Simulation summary

## the reaction AlH3(N(CH3)3)* → AlH3* + N(CH3)3* on Mo(110) precovered with 3.6 N(CH3)2 per nm², 1.12 nm² cell
harmonic transition-state theory on optB88-vdW//rev-vdW-DF2 results
remark: the same calculation in rev-vdW-DF2 missed its lab check on clean surfaces' barriers; the layer rearranges into a higher form than its reference, and a lower one may exist; no saddle, and the path may rise further; may be too fast, as any rise to the separated fragments isn't counted
log10 of the reaction probability per collision from the gas (300 °C, if the layer doesn't block it): 0.0

## transition state of the gas-phase insertion Ti(CH3)2Cp2 + SiF2 → Ti(SiF2CH3)(CH3)Cp2, S = 0 pathway
ωB97X-D3(BJ) results
Ti-C distance (breaking bond): 2.27 Å
Ti-C Mayer bond order (breaking bond): 0.80
Ti-Si distance (forming bond): 3.02 Å
Ti-Si Mayer bond order (forming bond): 0.47
Si-C distance (forming bond): 2.36 Å
Si-C Mayer bond order (forming bond): 0.39

## reaction Rh(Me-amd)(CO)₂* → Rh(CH₃NC(CH₃)NCH₂)(CO)₂* + H* on Rh(111) precovered with 11.4 Al per nm², 1.57 nm² cell, Me-amd: N,N'-dimethylacetamidinate
harmonic transition-state theory on RPBE//rev-vdW-DF2 results
remark: the layer has a lower arrangement that the search missed; the surface itself rearranges; the search may have missed a lower arrangement of the layer; may be too fast, as any rise to the separated fragments isn't counted
log10 of the reaction probability per collision from the gas (300 °C): -0.1

## hexagonal CdSe, K substitutional on Cd, μ_K = 0 eV and μ_Cd = 0 eV, referenced to the elements
r²SCAN+rVV10 with HSE06 band edges + a polaron self-interaction correction results
remark: not converged with the cell's size; not checked against measurements
formation energy with Fermi level at valence band top (charge 0): 0.85 eV

## unsupported 8-cation-layer (101) slab cleaved from ferroelectric o-ZrO₂ (Pca21), c as the polar axis, biaxial strain of +3%, OH⁻/H⁺ adsorbed on the positive/negative polar surfaces, 1 each per 39 Å²
LDA on r²SCAN+rVV10 geometries results
remark: not checked against measurements; the bare film is only metastable
energy change from the bare film (per pair of charges put on the faces, taking up H2O, negative if favorable): -2.189 eV

## o-HfO₂ [Pca2₁, No. 29], In substitutional on Hf, charge -2, spin 1/2, about C1 symmetry, nucleus: Hf with 7 O at 2.03 to 2.29 Å, 3.67 Å from the atom with the most spin
r²SCAN on HSE06 geometries results
remark: this charge is never the stable one; the electron may be partly the host's own
net spin on the atom (in its Voronoi cell): 0.017 electrons

## GaN, Zn substitutional on Ga paired with a Li substitutional on Ga, total magnetic moment 2 μB for q = -1 and 1 μB for q = -2
DD-r²SCAN results
remark: the pair isn't bound at some charges; such values missed their lab check
effective phonon energy (charge -1, along the -1/-2 configuration coordinate): 36 meV
relaxation energy (charge -2, from the geometry of charge -1): 0.80 eV
Huang Rhys factor (charge -2, from the geometry of charge -1): 17
effective phonon energy (charge -2, along the -1/-2 configuration coordinate): 43 meV
emission width at 0 K (electron capture at charge -1): 0.46 eV

## W(110), with half a layer of O in threefold hollows (2×1), surface W atom (bonded to H, O and 10 W, and to O of the adsorbate; 1.1 Å below the adsorbate-free surface's top heavy atom) beside the adsorbed product of the step MeOH → OMe* + H* (MeOH dissociates at a bond to H), coverage 0.88 per nm²
r²SCAN ΔSCF on r²SCAN+rVV10 geometries results
remark: its lab check passed, but had no case like this; the product may have lower forms
core-level W 4f7/2 binding energy (from the Fermi level, calibrated to one measured line): 31.75 eV
core-level W 4f7/2 binding-energy shift (relative to the substrate's own line): 0.36 eV
initial-state part of the W 4f7/2 shift (relative to the substrate's own line): 0.48 eV
final-state (screening) part of the W 4f7/2 shift (relative to the substrate's own line): -0.12 eV

## S-doped GaP (F-43m, 3.9×10²⁰ cm⁻³, 1.56% of P sites substituted), without spin-orbit coupling, periodic arrangement of neutral dopant atoms, undoped bulk r2SCAN cell dimensions
r2SCAN meta-GGA results
remark: not checked against measurements; the sampled k-points may miss some valleys
Fermi level above the conduction band edge (undoped host with as many electrons in jellium): 0.141 eV

## w-Al₀.₈₆B₀.₁₄N(0001) capacitor (W(111) electrodes, shorted, V = 0), 8 cation planes thick, ordered alloy with zigzag chains of the rarer cation, bcc W strained to fit the film, abrupt single-domain model, at the interface that the polarization points away from
r²SCAN+rVV10 results
remark: not checked against measurements
areal density of contacts from the film's N to the electrode's W: 17.9 per nm²
shortest length of contacts from the film's N to the electrode's W: 1.94 Å
mean length of contacts from the film's N to the electrode's W: 2.30 Å
areal density of contacts from the film's B to the electrode's W: 1.8 per nm²
shortest length of contacts from the film's B to the electrode's W: 2.43 Å
mean length of contacts from the film's B to the electrode's W: 2.43 Å

## gaseous GeMe2(tBu), name: (tert-butyl)dimethylgermanium
binary-encounter-Bethe (BEB) theory on G0W0 levels//ωB97X-D3(BJ) results
remark: not checked against measurements
electron-impact ionization rate coefficient (Maxwellian electrons, kT = 2 eV): 9e-16 m³/s
electron-impact ionization rate coefficient (Maxwellian electrons, kT = 3 eV): 5.9e-15 m³/s
electron-impact ionization rate coefficient (Maxwellian electrons, kT = 5 eV): 3.4e-14 m³/s
electron-impact ionization rate coefficient (Maxwellian electrons, kT = 10 eV): 1.7e-13 m³/s

## NH adsorbed on Al-terminated D023-ZrAl3(110)
rev-vdW-DF2 results
shortest bond from adsorbate N to surface Al: 1.87 Å
shortest bond from adsorbate N to surface Zr: 2.43 Å
N-H bond length within the adsorbate: 1.02 Å

## monoclinic As2Se3 [P21/c], Ir on As's site, on the 4e site with 3 Se neighbours at a mean 2.43 Å
r²SCAN+rVV10 results
remark: a lower state may be missing; the spin is unsure
unpaired electrons (charge +1): 1
unpaired electrons (charge 0): 0.0
unpaired electrons (charge -2): 0.0
unpaired electrons (charge -3): 1
local moment on the Ir atom (charge -3, in its PAW sphere): 0.11 μB

## SiBCN glass (H atomic fraction 8%, model stoichiometry Si₂₈B₂₄N₅₄C₈H₁₀), reaction B-N + CH3OH → B-OCH3 + H-N of one molecule with one B-N bond, for one 1.45 Å bond chosen for a low-energy transition state, attacked B bonded to 3 N, leaving N bonded to 1 H and 2 B at 104° and 118° to that bond
rev-vdW-DF2 on r²SCAN+rVV10 geometries results
remark: barely checked against measurements; the glass is a bond-switching model; this glass's gap and easiest reactions may be those of defects; probably about 0.2 eV too low, to judge by coupled cluster on molecules; next to no barrier is left with zero-point energy; the attacked bond doesn't fully break
activation barrier (from the molecule's lowest state beside the bond): -0.01 eV

## Si(100)-(2×1), with one H on each dimer atom, band of the C-C stretch of CH bonded to two C (mixed with the Si-C stretch of C bonded to two C and Si; bend of CH bonded to two C; the 4th highest in wavenumber of 4 such; one mode per cell) at the reacting site after the step Si-H* + SiPh(OMe)3 → Si-SiPh(OMe)2* + MeOH, 1.2 nm² cell
r²SCAN+rVV10 results
remark: the product may have lower forms
mean length of the stretching bonds: 1.398 Å
Cartesian force constant between the bond's two atoms (along the bond): 30.7 eV/Å²
share of the named motion in the band: 37 %

## Nb diffusion along the coincidence-site-lattice interface between Cu(111) and β-Si₃N₄(0001), coincidence-site match of 9:1 surface cells, θ = 0°, Si₃N₄ strain -0.3%, -0.3%
RPBE results
remark: the same calculation in r2SCAN missed its lab check; an idealized interface; may depend on the cell's width
migration barrier of the Nb interstitial or interstitialcy (along [-101]): 0.65 eV
migration barrier of the Nb interstitial or interstitialcy (along [1-21]): 0.65 eV

## 4H-SiC [P6₃mc, No. 186], Ti at an interstitial site, 4H polytype, charge +2, 2 unpaired electrons, no free-carrier scattering, 1e20 defects/cm³
PBEsol (partly with r²SCAN force constants) + T-matrix and Boltzmann transport results
remark: the same calculation in r2SCAN missed its lab check on dopants that give free carriers; the defect's scattering is probably a little low; leaves out scattering by the defect's spin or reorientation; from a small supercell, whose images affect the defect strongly; the force constants are rough
mean phonon-defect scattering rate from the force-constant change alone (2 THz): 0.087 ns⁻¹
mean phonon-defect scattering rate from the force-constant change alone (3 THz): 0.51 ns⁻¹
mean phonon-defect scattering rate from the force-constant change alone (4 THz): 1.9 ns⁻¹
mean phonon-defect scattering rate from the force-constant change alone (6 THz): 44 ns⁻¹
mean phonon-defect scattering rate from the force-constant change alone (8 THz): 99 ns⁻¹
mean phonon-defect scattering rate from the force-constant change alone (12 THz): 180 ns⁻¹

## zinc-blende AlP [F4̄3m, No. 216], Ca substitutional on Al
HSE06 hybrid DFT results
remark: not checked against measurements
highest stable charge: 1 e
lowest stable charge: -1 e

## gaseous GaMe(NMe2)2, name: bis(dimethylamido)(methyl)gallium
binary-encounter-Bethe (BEB) theory on G0W0 levels//ωB97X-D3(BJ) results
remark: not checked against measurements
total electron-impact ionization cross section at 50 eV: 22.6 Å²
total electron-impact ionization cross section at 70 eV: 23.9 Å²
total electron-impact ionization cross section at 100 eV: 23.3 Å²
total electron-impact ionization cross section at 200 eV: 18.6 Å²
total electron-impact ionization cross section at 500 eV: 11.2 Å²
total electron-impact ionization cross section at 1000 eV: 6.87 Å²

## bixbyite In2O3 [Ia-3], Ga on In's site next to Mo on In's site, charge +2, spin 1/2, on the In site with 6 O at a mean 2.19 Å and the In site with 6 O at a mean 2.19 Å, about C1 symmetry, nucleus: In with 6 O at 2.15 to 2.35 Å, 3.36 Å from the atom with the most spin
PBEsol on HSE06 geometries results
quadrupole coupling eQVzz/h of ¹¹⁵In: 199 MHz
net spin on the atom (in its Voronoi cell): 0.004 electrons

## clean Ge(100)-p(2×2) buckled-dimer surface after addition of 3.1 HCl per nm², recoil ejection of Cl from the surface, Cl knocked outward at 0° to the surface normal, no atom higher, 1 Cl-Ge bond to the substrate, 1.28 nm² supercell at 0 K
r²SCAN molecular dynamics results
remark: this method missed its lab check on differences between elements' cohesive energies
threshold recoil energy: 3.96 eV
ratio of the threshold recoil energy to the frozen-atom removal energy: 1.09

## amorphous gallium-zinc oxide (1:2 Ga:Zn), H atom (neighbours Zn at 1.74 Å (which has 3 O), Zn at 1.81 Å (2 O); nearest O at 2.68 and 2.83 Å) at an O vacancy holding one H (charge -1; as H on metal; the missing O was bonded to 1 Ga and 3 Zn; nearest metals Zn at 1.3 Å, Ga at 1.7 Å, Zn at 2.0 Å, Zn at 2.1 Å and Zn at 3.2 Å)
r2SCAN meta-GGA results
remark: such values missed their lab check, which had only other elements; a learned potential made the glass; it may ionize in a larger cell; metals trap two of the electrons, and in HSE06 such forms are almost never as stable as charge +1
quadrupole coupling C_Q of ²H: -0.028 MHz
field-gradient asymmetry η: 0.60

## α-Al₂O₃, vanadium substitutional on Al, lowest-energy configuration for each charge state
r2SCAN meta-GGA results
remark: the supercell may bias an open shell's anisotropy; not checked against measurements
slope of the formation energy with tensile biaxial strain in the (001) plane (charge -1, Fermi level at the valence band top): -274 meV/%
slope of the formation energy with tensile strain under uniaxial stress along [100] (charge -1, Fermi level at the valence band top): -97 meV/%

## bare rutile TiO2(110), ordered monolayer of the sulfonic acid C18H38O3S (R-SO3H → RSO3* + H*, R = octadecyl, H* on a surface anion)
rev-vdW-DF2 results
remark: not checked against measurements; sensitive to the slab's thickness; a small difference, which magnifies errors; at one density or more, not every molecule is bonded to the surface; at one density or more, protons moved, so the layer isn't quite the equation's product
reaction energy per added molecule (on going from 3.49 to 5.23 per nm², negative if favourable): -2.2 eV

## metal–ferroelectric–metal stack (Pca2_1 Hf₀.₅Zr₀.₅O₂ (001) film, TaC (001) electrodes, short-circuited), 8 cation monolayers, chemically ordered, rocksalt TaC epitaxially strained to the ferroelectric, atomically sharp interfaces, monodomain, P referenced to the Fm-3m fluorite phase
r²SCAN+rVV10 results
remark: not checked against measurements; the electrode is strained by up to 5.3%
out-of-plane zero-field polarization of the structure in the film's middle (counted from cubic fluorite): 40.4 μC/cm²
electric displacement field in the film's middle: 36.5 μC/cm²
out-of-plane strain in the film's middle (relative to the bulk at the same in-plane lattice): 0.4 %

## amorphous indium gallium zinc oxide with an atomic ratio of In:Ga:Zn = 4:1:1, O atom (of a hydroxyl; neighbours In at 2.15 Å (which has 6 O), In at 2.16 Å (5 O); H at 0.978 Å; 0.98 Å from the defect) at interstitial H (charge -1; as a hydroxyl; nearest metals In at 2.6 Å, In at 2.7 Å, In at 2.8 Å, Zn at 3.2 Å and In at 3.2 Å)
HSE06 on r²SCAN geometries results
remark: such values missed their lab check; a learned potential made the glass; it may ionize in a larger cell; metals trap two of the electrons, and in HSE06 such forms are almost never as stable as charge +1
quadrupole coupling C_Q of ¹⁷O: -6.23 MHz
field-gradient asymmetry η: 0.78

## interfacial Ni in coherently matched Rh(111)/Ru(0001), area per solute 0.75 nm², surface cell ratio 1:1, relative rotation 0°, residual Ru strain -0.6% / -0.6%
GGA-PBEsol results
remark: the same calculation in r2SCAN missed its lab check; an idealized interface, with no sites tried inside the Ru; the conductor would break within itself first
Rice-Wang change in the work of separation per solute atom (negative if embrittling) (solute on the Ru fracture surface): 0.55 eV

## GeS₂ (amorphous), reaction S-S + H2O → S-OH + H-S of one molecule with one S-S bond, single 2.06 Å S–S bond, a low-TS choice, attacked S linked to 1 S and 1 Ge, leaving S linked to 1 S and 1 Ge at an angle of 106° to the bond
transition-state theory on r²SCAN+rVV10 results
remark: not checked against measurements; a learned potential made the glass; other bonds change too; no tunnelling or back reaction
log10 of the prefactor in s⁻¹ (including the zero-point term, 900 °C): 13.4

## Sb substitutional at the S site of freestanding single-layer GaS
rev-vdW-DF2 results
remark: a lower bound, as the guest's own compounds aren't counted; not checked against measurements
formation energy when neutral (Ga-rich, with Sb from solid Sb): 1.37 eV
formation energy when neutral (S-rich, with Sb from solid Sb): 2.65 eV

## nitrided SiO₂/4H-SiC(112̄0), C atom (bonded to 1 H at 1.11 Å and 3 Si at 1.94 to 1.98 Å; bonded to the added H; 3.8 Å into the 4H-SiC from the interface) at interstitial H (charge +1; 4.8 Å into the 4H-SiC from the interface) in a stack
PBEsol ΔSCF on HSE06 geometries results
remark: atoms' shifts narrowly missed their lab check; one small model of the interface
core-level C 1s binding-energy shift (relative to the same atom without the defect): 1.53 eV
initial-state part of the C 1s shift (relative to the same atom without the defect): 1.55 eV
final-state (screening) part of the C 1s shift (relative to the same atom without the defect): -0.02 eV

## amorphous Si₂N₂O (NH₂: 1.7 nm⁻², OH: 3.4 nm⁻², NH: 3.4 nm⁻²), C atom (bonded to H and 2 C) of intact adsorbed hexafluoroacetylacetone (enol), surface coverage 0.85 nm⁻²
HSE06 ΔSCF on r²SCAN+rVV10 geometries results
remark: not checked against measurements; one small patch, and a learned potential made the glass; the surface is metastable, as it has a lower form; at best metastable, as a reacted form is lower
core-level C 1s binding-energy shift (relative to C bonded to H and 2 C in gaseous Hhfac): -2.09 eV

## H at an interstitial site in amorphous In-Ga-Zn oxide (In:Ga:Zn = 2:2:1 at. ratio), 168-atom model no. 8, E_F = E_CBM, chemical potential from ½H₂
r2SCAN meta-GGA results
remark: a learned potential made the glass; the activation energy is too high, to judge by measurements
lowest formation energy plus long-range migration barrier (charge +1): -0.05 eV